Computed values

cubic B1 N1 (space group F-43m), Mo interstitial, electrically neutral by r2SCAN + T-matrix and Boltzmann transport (remark: this method missed its lab check; rough, as it's largely extrapolated to long waves) → lattice thermal conductivity at 300 K (1e21 defects/cm³) 46.8 W/(m K)
amorphous In-Ga-Zn-O (In:Ga:Zn = 2:3:1), In atom (bonded to 6 O; 3.99 Å from the defect) at an O vacancy with one H 2.1 Å away (charge -1; as H on metal; the missing O was bonded to 1 In and 2 Ga; the metals nearest to the vacant site are Ga at 1.6 Å, Ga at 1.6 Å, In at 2.3 Å, Ga at 3.5 Å and Ga at 3.8 Å) by r2SCAN meta-GGA (remark: such values missed their lab check, which had only other elements; a learned potential made the glass; metals trap two of the electrons, and in HSE06 such forms are almost never as stable as charge +1) → quadrupole coupling C_Q of ¹¹⁵In -62 MHz, field-gradient asymmetry η 0.72
otherwise H-covered 4H-SiC(000-1) with bilayer steps, reaction H(g) + CH3* → CH4(g) (abstraction by a radical) at a surface Si atom at a step's edge, a neighbouring Si bears H, 2.62 nm² cell by ωB97M-V//r2SCAN+rVV10 (remark: not checked against measurements) → adsorption energy before reaction (negative if bound) 0.02 eV, reaction energy (from the separated reactants to the adsorbed products, before desorption) -1.05 eV, desorption energy of the gaseous product 0.15 eV
Se1 Zn1, defect pair of a H interstitial and an Al atom occupying a Zn lattice site, charge 0, C3v symmetry, local vibrational mode: the highest of 3, mainly a stretch of Al-H by r2SCAN meta-GGA → isotope shift of the harmonic wavenumber (D in place of the defect's H) -485.1 cm-1, harmonic H/D wavenumber ratio (D in place of the defect's H) 1.395
α-Al2O3(0001) hydroxylated to 15.3 bridging OH/nm², reaction O-H* + O-Zn(OH)* → (O)2Zn* + H2O (condensation; following O-H* + ZnMe2 → O-ZnMe* + CH4 and then O-ZnMe* + H2O → O-Zn(OH)* + CH4; the grafted Zn is bonded to one O and two OH of the surface), lateral cell size 1.37 nm² by HSE06-D3(BJ)//r2SCAN+rVV10 → lowest unoccupied level of the slab (after the step, with any gaseous product gone, relative to vacuum) -2.75 eV
Pt(111), with a quarter layer of O in fcc hollows (2×2), C atom (in C10H9Ru; bonded to H, 2 C and Ru; one of 9 alike) of the adsorbed product of the step RuCp2 → C10H9Ru* + H* (RuCp2 dissociates at a C-H bond of a ring), coverage 0.94 per nm² by r2SCAN ΔSCF on r2SCAN+rVV10 geometries (remark: its lab check passed, but had no case like this; the program warned about the relaxation's electronic state; the product may have lower forms) → core-level C 1s binding energy (from the Fermi level, calibrated to one measured line) 284.88 eV
near-interface Se vacancy with one extra H atom in the a-Al2O3/1L WSe2 stack, 1.6 Å inside the WSe2 monolayer, measured from interface 1 by r2SCAN+rVV10 (remark: one site in one model; includes a wider rearrangement of the stack; the passivant doesn't stay bonded at the defect; the defect moves or rebonds away from this site; its depth differs with its charge; not checked against measurements) → binding energy (positive if bound) relative to a free H atom (charge 0 before and after) 2.66 eV, binding energy (positive if bound) relative to a free H atom (Fermi level at the VBM of monolayer WSe2) 3.52 eV, binding energy (positive if bound) relative to a free H atom (Fermi level at mid-gap of monolayer WSe2) 2.82 eV
Mn substituting Co at the Σ3 (112)[1-10] symmetric tilt GB in Fm3̄m fluorite CoSi2, solute on the Co site 1.2 Å away from the interface plane, boundary area of 1.04 nm² per solute atom by r2SCAN meta-GGA (remark: not checked against measurements) → segregation energy from a substitutional site in bulk CoSi2 (negative if bound) -0.54 eV
product adduct in the gas-phase ligand-exchange reaction of WBr5 with Al(CH3)2Cl to give WBr4Cl and Al(CH3)2Br, multiplicity = 2 by ωB97M-V//ωB97X-D3(BJ) (remark: not checked against measurements; strong spin-orbit coupling is left out) → enthalpy at 298 K relative to the separated reactants -96.5 kJ/mol
wurtzite ZnS with Mg on 16.7% of the cation sites, stress-free, one quasi-random Zn40Mg8S48 cell by r2SCAN+rVV10 (remark: not checked against measurements) → electromechanical coupling kt² 0.8 %
MoBr4 adsorbed on Mo(110) with an Si precoverage of 10.7 nm⁻², lateral cell area: 1.12 nm² by RPBE//rev-vdW-DF2 (remark: the same calculation in rev-vdW-DF2 missed its lab check on clean surfaces) → adsorption energy (negative if bound) -0.91 eV
a-ZrO2/a-Al2O3 stack, interstitial H (charge +1; 1.8 Å into the amorphous Al2O3 from the interface; nearest its centre are H at 0.0 Å, O at 1.0 Å and O at 1.6 Å) in a stack by PBEsol on HSE06 geometries (remark: atoms' shifts narrowly missed their lab check; one small model of the interface) → initial-state O 1s binding-energy shift caused by the defect (one atom 1.0 Å from the defect's centre) 1.00 eV, initial-state O 1s binding-energy shift caused by the defect (one atom 1.6 Å from the defect's centre) -0.08 eV, initial-state Al 2p binding-energy shift caused by the defect (one atom 2.4 Å from the defect's centre) 0.17 eV, initial-state Al 2p binding-energy shift caused by the defect (one atom 2.5 Å from the defect's centre) 0.03 eV, initial-state O 1s binding-energy shift caused by the defect (one atom 2.7 Å from the defect's centre) 0.16 eV, initial-state Al 2p binding-energy shift caused by the defect (one atom 2.7 Å from the defect's centre) 0.05 eV
first transition state in the aqueous cleavage of the Si-O bond of Si(CH2CH2CF3)(OH)2-OSiH3 (a cluster model of a low-k film or a silane's monolayer) by water, 3 further explicit waters, in pure water, associative path; at this point: Si-O forms and 2 H transfers by B3LYP-D4/C-PCM → Si-O distance (bond to the leaving group) 1.760 Å, magnitude of the imaginary frequency 716 cm-1, Si-O distance (forming bond) 1.838 Å, angle between the forming bond and the bond to the leaving group 173 degrees
rock-salt PbSe, As interstitial by HSE06 hybrid DFT (remark: a lower state may be missing; a further charge may be stable; this method missed its lab check) → lowest stable charge -1 e
β-Ga2O3 (space group C2/m), interstitial O, net spin 0 μB at charge 0 and 1 μB at charge -1, in a metastable form at charge 0 by HISS + one-dimensional multiphonon theory with HSE06 coupling (remark: a lower electronic state was found; one charge is never the lowest (negative U); one vibration describes it poorly; the host also self-traps holes; other routes probably dominate; such values missed their lab check badly, and real capture can be far faster) → direct multiphonon capture cross-section at 300 K (hole capture at charge -1) 2.9e-17 cm²
product adduct in the gas-phase ligand-exchange reaction of PtCl2(CO)2 with Al(C2H5)3 to give Pt(C2H5)Cl(CO)2 and Al(C2H5)2Cl, spin multiplicity 1 by ωB97X-D3(BJ) → Al-Cl distance (bond that the reaction forms) 2.19 Å, Al-Cl Mayer bond order (bond that the reaction forms) 0.88
reaction Sc(acac)3* + H* → Sc(acac)2* + Hacac* on Al/Sc-terminated Al3Sc(111) precovered with 6.9 H per nm², 2.03 nm² cell, Hacac: acetylacetone (enol), acac: acetylacetonate by optB88-vdW//rev-vdW-DF2 (remark: the same calculation in rev-vdW-DF2 missed its lab check on clean surfaces' barriers; the saddle has no imaginary mode on a rigid slab; the layer rearranges into a higher form than its reference, and a lower one may exist; the search may have missed a lower arrangement of the layer; the barrier may be too low, as DFT didn't follow the whole path; DFT didn't follow the whole path) → activation barrier from the separately adsorbed reactants 2.21 eV
tetragonal Al3 Ru2 (space group I4/mmm), vanadium diffusion via vacancies, occupying the Al lattice site, associated with a missing Al atom by PBEsol on r2SCAN geometries (remark: not checked against measurements; activation energies built on it missed their lab check) → migration barrier (within the (001) plane) 1.15 eV, upper bound on the migration barrier (in all three dimensions) 3.69 eV, top of the highest hop in which the guest moves (above the lowest guest-vacancy pair) 1.15 eV
InF3 (01-12), ligand transfer F* + BBr3 → Br* + BFBr2, which hands Br to a top In atom (originally bonded to 6 F), A = 1.17 nm² per surface cell by r2SCAN+rVV10 (remark: not checked against measurements) → energy of the most strongly bound state found (relative to the separated reactants) -2.66 eV, reaction energy (from the most strongly bound state found to the separated products) 1.47 eV
Mg1 O1, defect pair of a N atom occupying an O lattice site and a Ga atom occupying a Mg lattice site, charge +1, spin 1/2, about C2v symmetry, nucleus: Ga with 1 N at 1.99 Å and 5 O at 2.02 to 2.06 Å, part of the defect, 1.99 Å from the atom with the most spin by HSE06 hybrid DFT (remark: the isotropic part lacks core polarization) → principal ⁶⁹Ga hyperfine value (smallest in size) -105 MHz, principal ⁶⁹Ga hyperfine value (middle in size) -108 MHz, principal ⁶⁹Ga hyperfine value (largest in size) -109 MHz
amorphous InGaZnO4 surface with OH at an areal density of 6.9 nm⁻², Zn atom (bonded to 2 C, and to O of the surface) of intact adsorbed ZnEt2, adsorption density 0.43 nm⁻² by r2SCAN on r2SCAN+rVV10 geometries (remark: one small patch, and a learned potential made the glass; the surface is metastable, as it has a lower form) → Bader charge of Zn (ground state) 0.86 e, Bader charge of Zn (with the core hole, counting its charge) 1.42 e, adsorbate's gain of Bader electrons with the core hole (which overstates the charge transfer) 0.15
a-HfO2/a-InGa3Zn2O8 stack, O atom (bonded to 1 Ga at 2.00 Å and 3 Hf at 2.10 to 2.31 Å; 2.4 Å from the defect's centre; 1.5 Å into the amorphous HfO2 from the interface) at an O vacancy (charge 0; 2.0 Å into the amorphous HfO2 from the interface) in a stack by HSE06 ΔSCF (remark: atoms' shifts narrowly missed their lab check; one small model of the interface; this charge may be bound only by the small cell) → core-level O 1s binding-energy shift (relative to the same atom without the defect) -0.06 eV
*Ru(CO)5 → *Ru(CO)4 + *CO on Ru(0001) (CO precoverage 7.5 nm⁻²), lateral cell area: 1.59 nm² by harmonic transition-state theory on RPBE//rev-vdW-DF2 (remark: the saddle has no imaginary mode on a rigid slab; may be too fast, as any rise to the separated fragments isn't counted) → log10 of the reaction probability per collision from the gas (300 °C, if the layer doesn't block it) -8.7
adsorbed MoO2Cl2 reacting with adsorbed Si to give adsorbed MoO2Cl plus adsorbed SiCl on the Si-terminated (110) surface of Mo3Si precovered with 8.9 Si per nm², lateral cell area: 1.35 nm² by rev-vdW-DF2 (remark: this method missed its lab check on clean surfaces' barriers; the surface itself rearranges; the layer rearranges into a higher form than its reference, and a lower one may exist; a lower path, on which other bonds change too, may exist; further bonds break past the saddle) → energy of the transition state less that on the clean surface, both relative to the gas 0.72 eV
unpassivated (110) face of rutile-structured GeO2, ordered monolayer of the phosphonic acid C18H39O3P (R-PO(OH)2 → RPO3H* + H*, R = octadecyl, H* on a surface anion), 3.74 molecules/nm², 2 per cell by BEEF-vdW on rev-vdW-DF2 geometries (remark: this kind of calculation missed its lab check; sensitive to the slab's thickness; such changes were mostly too negative; protons moved, so the layer isn't quite the equation's product) → change in work function on coating (the step in the vacuum level, with no band bending) -2.41 eV
an O vacancy with added 2 F near the interface of amorphous Al2O3 on SnO(001), 2.7 Å into the SnO from interface 1 by r2SCAN+rVV10 (remark: one site in one model; includes a wider rearrangement of the stack; a lower state of another sort isn't counted; its depth differs with its charge; not checked against measurements) → binding energy (positive if bound) relative to 2 separate atoms of interstitial F 5.5 Å into the SnO (Fermi level at the VBM of SnO) 2.26 eV, binding energy (positive if bound) relative to 2 separate atoms of interstitial F 5.5 Å into the SnO (Fermi level at mid-gap of SnO) 2.26 eV, binding energy (positive if bound) relative to 2 separate atoms of interstitial F 5.5 Å into the SnO (Fermi level at the CBM of SnO) 2.26 eV
adsorbate-free Cu (111) facet, surface Cu atom (bonded to 9 Cu, and to La of the adsorbate; level with the adsorbate-free surface's top heavy atom; one of 4 alike) beside reacted LaCp3 (split into C10H10La (on Cu) and C5H5 (on Cu)), adsorption density 1.14 nm⁻² by r2SCAN ΔSCF on r2SCAN+rVV10 geometries (remark: its lab check passed, but had no case like this; other products may be lower) → core-level Cu 2p3/2 binding energy (from the Fermi level, calibrated to one measured line) 932.64 eV, core-level Cu 2p3/2 binding-energy shift (relative to the substrate's own line) -0.17 eV, initial-state part of the Cu 2p3/2 shift (relative to the substrate's own line) -0.22 eV, final-state (screening) part of the Cu 2p3/2 shift (relative to the substrate's own line) 0.05 eV
indium zinc oxide (amorphous, 2 In per 1 Zn), O atom (neighbours In at 2.07 Å (which has 5 O), In at 2.10 Å (5 O), In at 2.13 Å (5 O); 2.63 Å from the defect) at an O vacancy (charge 0; the missing O was bonded to 3 In and 1 Zn; nearest metals In at 1.6 Å, In at 2.1 Å, In at 2.4 Å, Zn at 2.7 Å and In at 3.7 Å), 1 eV smearing, energy calibration from the experimental ZnO peak position by LAK with a full core hole on r2SCAN geometries (remark: not checked against measurements; a learned potential made the glass; it may ionize in a larger cell) → peak cross-section of the O K-edge absorption (1st of 3 peaks) 0.97 Mb, peak cross-section of the O K-edge absorption (2nd of 3 peaks) 0.65 Mb, peak cross-section of the O K-edge absorption (3rd of 3 peaks) 0.41 Mb
β-ZrF4(100), reaction Zr* + 4 F* + H2O(g) → Zr vacancy + ZrF3(OH)(g) + HF(g) at a top Zr atom (originally bonded to 6 F), 1.54 nm² cell by rev-vdW-DF2//r2SCAN+rVV10 (remark: r2SCAN+rVV10 missed its lab check on which materials etch) → overall reaction energy per atom removed 3.07 eV
amorphous In-Ga-Zn oxide (In:Ga:Zn = 5:1:3), O atom (bonded to 2 In and 2 Zn at 1.97 to 2.20 Å), defect-free, quenched sample 6 by r2SCAN with semicore states (remark: such values missed their lab check; a learned potential made the glass) → quadrupole coupling C_Q of ¹⁷O 2.17 MHz
CuAu-ordered GaAlAs2, vanadium atom occupying a Ga lattice site, chemically ordered alloy by HSE06 hybrid DFT (remark: this method missed its lab check on levels) → zero phonon line (hole capture at charge -1) 1.42 eV, relaxation energy (hole capture at charge -1) 0.18 eV, mean phonon energy (hole capture at charge -1) 29 meV, lower bound on the Huang Rhys factor (hole capture at charge -1) 6.4, classical barrier to nonradiative capture (hole capture at charge -1) 2.12 eV, emission peak if radiative (hole capture at charge -1) 1.24 eV
vacant O site with H introduced at the defect near the boundary between SiO2 and (001)-oriented Si, 1.1 Å into the a-SiO2 from interface 1 by TASK (remark: one site in one model; shallow levels aren't counted) → stable charge across the gap of Si 1 e